Calculated properties

clean beta-phase Si3N4(10-10) substrate after WF6 adsorption, not dissociated, surface concentration 0.76E14 cm-2 / rev-vdW-DF2//r2SCAN+rVV10 (remark: not checked against measurements; the gap nearly closes, so it's sensitive to the cell and method; at best metastable, as a reacted form is lower in r2SCAN+rVV10; a bond of the surface opens) / E_ad (negative values indicate attraction to the surface): -2.63 eV
corundum (Al2O3), vanadium at the aluminum position, charge -1, spin 3/2, about C3 symmetry, nucleus: O with 3 Al at 1.80 to 1.92 Å and 1 V at 2.03 Å, 2.03 Å from the atom with the most spin, mean of 3 alike / hybrid DFT (HSE06) / N_p↑ − N_p↓ in the atom's PAW sphere: 0.007 electrons
luzonite Ga3AlAs4, ruthenium interstitial defect, ordered alloy / DFT (r2SCAN) / nearest-neighbor Ru-Al distance (charge state +2): 2.55 Å / nearest-neighbor Ru-Al distance (charge state +1): 2.53 Å / nearest-neighbor Ru-Al distance (charge state 0): 2.51 Å
elementary step Co(CO)4* + O* → Co(CO)3* + CO2* on Co(0001) / rev-vdW-DF2 (remark: this method missed its lab check; a ligand is bound by another atom than usual; a lower path, on which other bonds change too, may exist; only an estimate, as no saddle converged) / activation energy relative to the separately adsorbed reactants: 2.11 eV
C in Fd-3m, Be on C's site, charge +1, 3 unpaired electrons / hybrid DFT (HSE06) (remark: from a small supercell, whose images affect the defect strongly) / distance between Be and its nearest C neighbour: 1.69 Å / k_stretch(Be–C) for the nearest C: 14.6 eV/Å² / beryllium–carbon separation for the 2nd through 4th closest neighboring carbon atoms: 1.70 Å / k_stretch(Be–C) for the 2nd–4th closest C atoms to Be: 11.1 eV/Å²
amorphous ZrF4 model, top Zr atom (originally bonded to 6 F) carrying 3 H (the surface has 3 F fewer), surface unit cell of 1.39 nm² / r2SCAN+rVV10 (remark: one site of one small amorphous model) / net Bader charge on the Zr atom: 2.64 e / overall QTAIM (Bader) charge of the ligands: -1.59 e / outward displacement of the Zr atom: -0.40 Å / shortest surface bond of the Zr atom: 2.03 Å / number of surface atoms still bonded to the Zr atom: 3
Rh(Me-amd)(CO)2 adsorbed on Rh(111) precovered with 5.7 NH per nm², 1.57 nm² cell, Me-amd: N,N'-dimethylacetamidinate / rev-vdW-DF2 (remark: this method missed its lab check on clean surfaces; a ligand is bound by another atom than usual) / shift in adsorption energy vs. the clean surface (positive if weaker): 1.20 eV
amorphous Ga-Zn oxide (Ga:Zn = 1:1), O atom (bonded to 3 Ga; 2.89 Å from the defect) at an O vacancy holding one H (charge +1; as H on metal; the missing O was bonded to 2 Ga and 1 Zn; nearest metals Ga at 1.8 Å, Zn at 2.0 Å, Ga at 2.8 Å, Ga at 3.5 Å and Ga at 3.6 Å) / DFT (r2SCAN) (remark: not checked against measurements; a learned potential made the glass; without the cell's charged background, about 0.2 eV higher per unit of positive charge; with the core hole its sign may differ) / O 1s binding energy shift without final-state effects, relative to the O average in the defect-free film: 0.50 eV / defect-induced initial-state shift in the O 1s binding energy of the same atom: 0.14 eV
Si-centred dangling bond with O₂Si back-bonds near the interface of SiO2 on Si(001), model #2, 0.9 Å into the amorphous SiO2 from interface 1, total charge 0, reaction: Si-F → bare Si + F in a nearby bond / RPBE + transition-state theory with a kT/h prefactor (remark: one path at one site in one model; a route with other bond changes is lower; more than one step, with one saddle converged; not checked against measurements) / decimal log of the forward reaction rate in 1/s at 125 °C: -27.1 / decimal log of the forward reaction rate in 1/s at 400 °C: -10.5
the reaction Al(CH3CH(CH2)CH3)2(CH2CHCH2)* → Al(CH3CH(CH2)CH3)(CH2CHCH2)* + CH3CH(CH2)CH3* on Al-terminated Ni2Al3(10-11) / rev-vdW-DF2 (remark: this method missed its lab check; the barrier may be too low, as DFT didn't follow the whole path) / activation barrier relative to the adsorbed reactant: 0.33 eV / energy of the activated complex relative to the reactant in the gas phase: -2.11 eV
surplus Ir atom in BPSG with three B and two P atoms per 14 Si atoms, charge state 0, averaged over the lowest-energy site in each cell / DFT (r2SCAN) (remark: this method missed its lab check; the glass is a bond-switching model) / nearest-neighbor distance of Ir: 1.93 Å
reaction TiCpCl3* → Ti(cyclo[CCHCHCHCH])Cl3* + H* on Al-terminated Al3Ti(110) precovered with 2.9 CH3CH(CH2)CH3 per nm², 1.4 nm² surface supercell / harmonic transition-state theory on r2SCAN+rVV10//rev-vdW-DF2 (remark: the same calculation in rev-vdW-DF2 missed its lab check on clean surfaces' barriers; the program warned about an electronic state; the layer rearranges into a higher form than its reference, and a lower one may exist; the search may have missed a lower arrangement of the layer; may be too fast, as any rise to the separated fragments isn't counted) / base-10 logarithm of the forward reaction rate constant in s⁻¹ at 200 °C: 2.8 / base-10 logarithm of the forward reaction rate constant in s⁻¹ at 300 °C: 4.4 / base-10 logarithm of the forward reaction rate constant in s⁻¹ at 400 °C: 5.5
Si(100)-(2×1), with one NH2 and one H on each dimer, and every NH2 on the same side of the row, surface Si atom (bonded to 3 Si, and to F of the adsorbate; 2.8 Å below the adsorbate-free surface's top heavy atom) beside reacted NF3 (split into N (on Si) and 3 × F (on Si)), coverage 0.85 per nm² / r2SCAN+rVV10 (remark: other products may be lower) / length of the shortest silicon–silicon bond: 2.35 Å / largest bonded Si–Si distance: 2.41 Å / Si–F bond length to the adsorbate: 1.65 Å
amorphous HfO2 with 6.7 OH per nm², then modified (added HF: 0.8 per nm²), recoil ejection of F from the surface, PKA: F with 1 F–Hf bond to the surface, depth from topmost atom: 0.48 Å, E_PKA = 8.904 eV, direction: outward normal, cell: 1.19 nm², temperature: 0 K, one trajectory / r2SCAN molecular dynamics (remark: the fragment may still share charge with the slab where its flight was stopped; a learned potential made the glass) / largest force drawing F back toward the surface: 2.66 eV/Å / outward z-displacement of F at max. force: 0.63 Å / ejection angle from the surface normal as the F clears the surface: 13 ° / lateral translational energy of F upon detachment from the surface: 0.15 eV / slab kinetic energy as the F atom clears the surface: 0.38 eV / Δr_max of the slab atoms as the ejected F comes clear: 0.45 Å
the aqueous cleavage of the Si-N bond of Si(NH2)2(OH)-NHSiH3 (a cluster model of silicon nitride) by water, no further explicit waters, etchant at 1 mol/L, associative path / r2SCAN-D4/SMD//B3LYP-D4 (remark: this method missed its lab check) / Gibbs energy change ΔG for forming the prereaction complex from the separated reactants at 25 °C: 3.3 kJ mol⁻¹ / ΔG_TS1 referenced to the separate reactants (Si–O bond making and H transfer, T = 25 °C): 86.2 kJ mol⁻¹ / Gibbs free energy of the intermediate (adduct) relative to the separated reactants at 25 °C: -13.9 kJ mol⁻¹ / ΔG(TS2, Si–N cleavage + H transfer) vs. separated reactants at 25 °C: 74.0 kJ mol⁻¹ / Gibbs free energy change from the separated reactants to the product complex at 25 °C: -26.8 kJ mol⁻¹
clean (111) surface of nickel, Mo atom (in Cl4Mo; bonded to 4 Cl, and to 3 Ni of the surface) of the adsorbed product of the step MoCl5 → MoCl4* + Cl*, at a coverage of 1.20/nm² / r2SCAN ΔSCF on r2SCAN+rVV10 geometries (remark: its lab check passed, but had no case like this; its calibration, in a metal, may not carry over; the product may have lower forms; about the mean of a spin-split line; less sure for a transition metal in a compound) / BE(Mo 3d5/2) relative to the Fermi edge with single-line experimental calibration: 228.00 eV
adsorbed phosphorus atoms on the Al/Cu-terminated η2-CuAl(001) surface, indexed with b < c < a, 1.23 nm² surface supercell / rev-vdW-DF2 (remark: the surface itself rearranges; may be far too high, as forms that rebuild the surface were set aside) / work function at a coverage of 10.6 per nm²: 5.15 eV / Bader net charge per adsorbed species (mean) at 10.6/nm²: -0.98 e / work function at a coverage of 13.0 per nm²: 4.98 eV / Bader net charge per adsorbed species (mean) at 13.0/nm²: -0.69 e
clean (111) surface of iridium, C atom (bonded to N and 3 C) of intact adsorbed tBuNH2, at a coverage of 0.98/nm² / PBEsol ΔSCF on r2SCAN+rVV10 geometries (remark: not checked against measurements) / core-level C 1s binding-energy shift (relative to C bonded to N and 3 C in gaseous tBuNH2, after adding the adsorbate-free surface's work function): 0.16 eV
AlN, zirconium at the aluminum position adjacent to carbon at the nitrogen position, lowest formation energy configuration for each q / DFT (r2SCAN) (remark: not checked against measurements) / lowest diagonal component of the elastic dipole tensor in its principal axes, for charge state +1 and a Fermi level at the valence band edge (positive if it swells the crystal): 13.2 eV / elastic dipole P_mid (intermediate eigenvalue, positive for outward expansion of the crystal), charge +1, E_F = VBM: 16.3 eV / largest principal elastic dipole component, q = +1, Fermi level referenced to and set at the VBM (positive sign for lattice dilation): 16.3 eV
amorphous InGaZnO4 with 6.9 OH/nm², band of the W-O stretch of O bonded to Ga and W (mixed with the Ga-O stretch of O bonded to Ga and W; one mode per cell) at the reacting site after the step O-H* + WF6 → O-WF5* + HF, 1.2 nm² supercell / r2SCAN+rVV10 (remark: one small patch, and a learned potential made the glass; the product may have lower forms) / average length of the stretching bonds: 1.797 Å / Cartesian interatomic force constant along the bond: 29.9 eV/Å² / contrib. of named motion to band: 70 %
SiH4 adsorbed on silicon-terminated CoSi2(111) with a precoverage of 4.0 cyclopentadienyl per nm², 1.49 nm² surface supercell / rev-vdW-DF2 (remark: this method missed its lab check on clean surfaces; the layer has a lower arrangement that the search missed) / adsorption energy, with more negative values meaning stronger binding: -0.27 eV
(111) face of β-PbF2, reaction Pb* + 2 F* + H(Me2amd)(g) → Pb vacancy + PbF(Me2amd)(g) + HF(g) (Me2amd = N,N'-dimethylacetamidinate) at a top Pb atom (originally bonded to 7 F), surface unit cell of 1.35 nm² / rev-vdW-DF2//r2SCAN+rVV10 (remark: r2SCAN+rVV10 missed its lab check on which materials etch; may include a rearrangement of the surface; the vacancy's form may be peculiar to r2SCAN+rVV10) / overall reaction energy per atom removed: 3.42 eV
a single Bi adatom on bare MgO(100) / transition-state theory on HSE06//r2SCAN+rVV10 (remark: the same calculation in r2SCAN+rVV10 missed its lab check on barriers; assumes that the spin changes freely along the path; the prefactor is assumed, and may be tenfold off; only a scale, as the barrier is under 3 kT) / per-path rate constant for hopping in the lowest-barrier direction at 25 °C: 7e+11 s⁻¹ / per-path rate constant for hopping in the lowest-barrier direction at 100 °C: 1.4e+12 s⁻¹ / per-path rate constant for hopping in the lowest-barrier direction at 250 °C: 3.1e+12 s⁻¹ / per-path rate constant for hopping in the lowest-barrier direction at 400 °C: 5.3e+12 s⁻¹
amorphous Ga-Zn-O with Ga:Zn = 1:5, Zn atom (bonded to 5 O at 2.01 to 2.34 Å), pristine structure from quench run 5 / HSE06 on r2SCAN geometries (remark: such values missed their lab check; a learned potential made the glass; the sign means little, as η is near 1) / ⁶⁷Zn quadrupolar coupling constant C_Q: 13.1 MHz